Simulation summary

At the PET-OMat-S (machine-learned potential) level, hexagonal AlTi6SiC4 (space group P-6m2, no. 187) (+3% biaxial strain in the (0001) plane, other dimensions held) shows an energy relative to the unstrained cell of 27.13 meV/atom and a mean in-plane stress, positive in tension of 10.98 GPa.

At the DFT-LDA level, Rb2NaBiCl6 (space group P4/mmm) (+2% biaxial strain in the (001) plane) shows an energy relative to the unstrained cell of 5.341 meV/atom and a mean in-plane stress, positive in tension of 1.346 GPa.

At the PET-OMat-S (machine-learned potential) level, C54 TiSi2 (space group Fddd, no. 70) (-1% uniaxial strain along [010]) shows an energy relative to the unstrained cell of 1.275 meV/atom and a uniaxial stress, positive in tension of -2.808 GPa.

According to GGA-PBE, a two-dimensional crystal of MoWSe4 (+2% biaxial strain in its plane) has an energy relative to the unstrained cell of 10.04 meV/atom and a mean in-plane stress, positive in tension of 2.553 N/m.

At the PET-MAD-S 1.6 (machine-learned potential) level, monoclinic Ge3Si3N8 (space group Pm, no. 6) (-0.75% biaxial strain in the (100) plane) shows an energy relative to the unstrained cell of 1.625 meV/atom and a mean in-plane stress, positive in tension of -3.099 GPa.

At the PW91 level, rhombohedral Zn2Hg2Cd3Te7 (space group R3m, no. 160) (+2.25% biaxial strain in the (0001) plane, other dimensions held) shows an energy relative to the unstrained cell of 9.397 meV/atom and a mean in-plane stress, positive in tension of 1.896 GPa.

At the Stillinger-Weber (force field) level, monoclinic Zn5CdS6 (space group Cm, no. 8) (+1.6% biaxial strain in the (100) plane) shows an energy relative to the unstrained cell of 3.835 meV/atom and a mean in-plane stress, positive in tension of 1.874 GPa.

At the SevenNet-0 (machine-learned potential) level, orthorhombic AlIn2N3 (space group Cmc2_1, no. 36) (+2.25% biaxial strain in the (100) plane, other dimensions held) shows an energy relative to the unstrained cell of 15.05 meV/atom and a mean in-plane stress, positive in tension of 7.202 GPa.

At the PET-OMat-S (machine-learned potential) level, Zn2SSe (space group P-4m2) (+3% biaxial strain in the (001) plane, other dimensions held) shows an energy relative to the unstrained cell of 15.80 meV/atom and a mean in-plane stress, positive in tension of 3.592 GPa.

According to r2SCAN+D3(BJ), H (space group Cmmm) (+0.75% shear strain between [010] and [100]) has an energy relative to the unstrained cell of 0.009 meV/atom and a shear stress of 0.010 GPa.

According to GGA-PBEsol, Sn (space group Imma) (-1.5% biaxial strain in the (001) plane) (remark: doubtful) has an energy relative to the unstrained cell of 6.167 meV/atom.

At the PET-OMat-S+D3(BJ) (machine-learned potential) level, WMoS3Se (space group P3m1) (+1.6% biaxial strain in the (0001) plane) shows an energy relative to the unstrained cell of 7.267 meV/atom and a mean in-plane stress, positive in tension of 3.945 GPa.

At the GGA-PBE level, rhombohedral TiMg2GeO6 (space group R3, no. 146) (+1.6% biaxial strain in the (0001) plane) shows an energy relative to the unstrained cell of 6.038 meV/atom and a mean in-plane stress, positive in tension of 6.081 GPa.

According to SevenNet-l3i5 (machine-learned potential), ε-SnCu3 (space group Pmmn, no. 59) (+1.2% biaxial strain in the (001) plane) has an energy relative to the unstrained cell of 1.164 meV/atom and a mean in-plane stress, positive in tension of 1.053 GPa.

According to GGA-PBE, orthorhombic AlGaNP (space group Pmm2, no. 25) (-1% biaxial strain in the (001) plane) has an energy relative to the unstrained cell of 1.889 meV/atom and a mean in-plane stress, positive in tension of -1.691 GPa.

According to GGA-PBE, trigonal ZnCd2SeTe2 (space group P3m1, no. 156) (+1.6% biaxial strain in the (10-10) plane, other dimensions held) (remark: doubtful: it includes the strain energy of another functional's geometry) has an energy relative to the unstrained cell of -8.107 meV/atom.

At the GGA-PBE level, Tl2As2SnS6 (space group P-3) (-2.4% biaxial strain in the (0001) plane) shows an energy relative to the unstrained cell of 8.634 meV/atom and a mean in-plane stress, positive in tension of -2.026 GPa.

According to CHGNet 0.3.0 (machine-learned potential), CsCl-type AlFe (-1% biaxial strain in the (001) plane) has an energy relative to the unstrained cell of 1.175 meV/atom and a mean in-plane stress, positive in tension of -1.465 GPa.

At the RPBE level, MgO (space group Fm-3m) (+1.2% biaxial strain in the (111) plane) shows an energy relative to the unstrained cell of 3.018 meV/atom and a mean in-plane stress, positive in tension of 3.866 GPa.

At the SevenNet-l3i5 (machine-learned potential) level, monoclinic CuAgNaF4 (space group Pc, no. 7) (+4.5% shear strain between [010] and [001]) shows an energy relative to the unstrained cell of 1.077 meV/atom and a shear stress of 0.570 GPa.

According to GGA-PBEsol, tetragonal BiInCs2Cl6 (space group P4/mmm, no. 123) (+3% shear strain between [110] and [001]) has an energy relative to the unstrained cell of 0.225 meV/atom and a shear stress of 0.095 GPa.

At the MACE-MPA-0 (machine-learned potential) level, tetragonal Ni5PtFeMn (space group P4/mmm, no. 123) (-1% biaxial strain in the (100) plane) shows an energy relative to the unstrained cell of 2.120 meV/atom and a mean in-plane stress, positive in tension of -2.897 GPa.

According to GFN1-xTB (tight binding), orthorhombic GeSi5C2 (space group Pmm2, no. 25) (+1% biaxial strain in the (001) plane) has an energy relative to the unstrained cell of 2.083 meV/atom and a mean in-plane stress, positive in tension of 2.071 GPa.

At the SevenNet-0 (machine-learned potential) level, rhombohedral CrAgS2 (space group R3m, no. 160) (+1.5% uniaxial strain along [1-100], other dimensions held) shows an energy relative to the unstrained cell of 1.154 meV/atom and a uniaxial stress, positive in tension of 1.321 GPa.

According to GGA-PBEsol, tetragonal In2Ag2CsAs3 (space group P-4m2, no. 115) (+0.75% biaxial strain in the (001) plane) has an energy relative to the unstrained cell of 0.491 meV/atom and a mean in-plane stress, positive in tension of 0.344 GPa.

According to GGA-PBE, Al5InSb6 (space group P31m) (+1% biaxial strain in the (0001) plane) has an energy relative to the unstrained cell of 2.055 meV/atom and a mean in-plane stress, positive in tension of 1.035 GPa.

At the Tersoff (force field) level, a two-dimensional crystal of BN (-2.4% uniaxial strain along a shortest lattice vector) shows an energy relative to the unstrained cell of 12.31 meV/atom and a uniaxial stress, positive in tension of -6.064 N/m.

According to CHGNet 0.3.0 (machine-learned potential), orthorhombic MoWGeSi3 (space group Amm2, no. 38) (-2.25% uniaxial strain along [010]) has an energy relative to the unstrained cell of 2.157 meV/atom and a uniaxial stress, positive in tension of -2.338 GPa.

At the r2SCAN+D3(BJ) level, rhombohedral Bi2S3 (space group R-3m, no. 166) (+1.5% biaxial strain in the (0001) plane, other dimensions held) shows an energy relative to the unstrained cell of 4.140 meV/atom and a mean in-plane stress, positive in tension of 1.730 GPa.

According to MACE-MPA-0 (machine-learned potential), PbSn4S5 (space group I4/mmm) (+0.8% biaxial strain in the (001) plane) has an energy relative to the unstrained cell of 1.297 meV/atom and a mean in-plane stress, positive in tension of 1.003 GPa.

According to r2SCAN+D3(BJ), hexagonal MoWS4 (space group P-6m2, no. 187) (+0.5% uniaxial strain along [0001]) has an energy relative to the unstrained cell of 0.017 meV/atom and a uniaxial stress, positive in tension of 0.263 GPa.

At the GGA-PBEsol level, Cd2HgSTe2 (space group Imm2) (+1.6% uniaxial strain along [001], other dimensions held) shows an energy relative to the unstrained cell of 1.124 meV/atom and a uniaxial stress, positive in tension of 0.865 GPa.